Simulation summary

| crystal | symmetry | theory | ΔE_hull [meV/atom] | atomization energy per atom [eV per atom] | density [g/cm3] |
|---|---|---|---|---|---|
| C8H6O2 | P21/c | r²SCAN+rVV10 | 256 | 5.27 | 1.50 |